interstitial H at the interface between SiO2 and Si0.5Ge0.5(001) strained to the Si lattice, interface 1, 8.6 Å into the Si0.5Ge0.5, charge-dependent bonding: 1 Ge + 1 Si (q = +1), 1 Si (q = -1); HISS (remark: one site in one model; includes a wider rearrangement of the stack; the same calculation in HSE06 missed its lab check); U_eff (q = 0) -0.58 eV
C-for-Si substitution in the near-interface region of the SiO2/4H-SiC(11-20) stack, d = 0.6 Å from interface 2 into a-SiO2, first shell 1 C / 3 O; HSE06 (remark: one site in one model; involves a charge that breaks a bond of the interface's own; its depth differs with its charge; this method missed its lab check); U_eff (q = -1) 0.34 eV
interstitial O near the a-Al2O3/a-In3GaZn2O8 interface, inside the amorphous Al2O3 film, 5.6 Å off interface 1, 0 state bonded to 1 aluminum and 1 oxygen, -2 state bonded to 3 aluminum; r2SCAN (remark: one site in one model; the defect moves or rebonds away from this site; its depth differs with its charge; the same calculation in HSE06 missed its lab check); U_eff (q = -1) 0.11 eV
an N vacancy near the interface of Si3N4 on GaN(1-100), 2.5 Å into the amorphous Si3N4 from interface 2, at a site bonded to 3 Si; HSE06 (remark: one site in one model; this method missed its lab check); U_eff (q = +1) 2.34 eV; U_eff (q = 0) 0.67 eV
O vacancy near the interface of HfO2/SiO2 on the Si(110) substrate, Si(110)/a-SiO2 interface 1, upper Si face, 0.8 Å inside the SiO2, site with 2 nearest-neighbor Si; TASK (remark: one site in one model; the same calculation in HSE06 missed its lab check); U_eff (q = +1) -0.11 eV
In vacancy in the interfacial region of pseudomorphic In0.5Ga0.5As on InP(001), z = 0.8 Å into InP, with z = 0 at interface 1, site surrounded by 2 As and 2 P nearest neighbours; r2SCAN (remark: one site in one model; a broken-symmetry spin state; the same calculation in HSE06 missed its lab check); U_eff (q = -2) 0.42 eV
substitutional N on the O site near the interface of Al2O3 on Al0.25Ga0.75N(0001), 2.8 Å from the Ga-face Al0.25Ga0.75N (0001) interface (interface 1) into the amorphous Al2O3, bonded to 4 Al; TASK (remark: one site in one model; includes a wider rearrangement of the stack; its depth differs with its charge; the same calculation in HSE06 missed its lab check); U_eff (q = +2) 0.62 eV; U_eff (q = +1) 0.87 eV; U_eff (q = 0) -1.06 eV
P on Si's site near the interface of SiO2 on Si0.75Ge0.25(001) strained to Si, distance to interface 1 = 1.1 Å, in a-SiO2, O coordination number 4; HISS (remark: one site in one model; the same calculation in HSE06 missed its lab check); U_eff (q = 0) -1.73 eV
interstitial O atom close to the interface of amorphous SiO2 with single-layer MoS2, 0.1 Å into the monolayer MoS2 from interface 1, bonded to 1 S at charge 0, bonded to 1 S at charge -2; HSE06+D3(BJ) (remark: one site in one model; includes a wider rearrangement of the stack; not converged with the cell's size; a charge may be bound only by the small cell; this method missed its lab check); U_eff (q = -1) 0.16 eV
N on Si's site near the interface of pseudomorphic Si0.75Ge0.25 on Si(001), d = 2.4 Å into Si from interface 1, 4 bonded Si neighbours; HISS (remark: one site in one model; the same calculation in HSE06 missed its lab check); U_eff (q = 0) 0.76 eV
interstitial O near the a-HfO2/a-In3GaZn2O8 interface, depth 4.3 Å in a-In3GaZn2O8 from interface 2, q = +2: 1 In and 2 O neighbours, q = -2: 3 In and 1 Zn neighbours; TASK (remark: one site in one model; includes a wider rearrangement of the stack; not converged with the cell's size; the same calculation in HSE06 missed its lab check); U_eff (q = -1) -0.53 eV
near-interface V_Ga at SiO2/GaN(1-100), depth 1.5 Å in GaN from interface 2, 4 N nearest neighbours; HISS (remark: one site in one model; not converged with the cell's size; the same calculation in HSE06 missed its lab check); U_eff (q = -2) 1.00 eV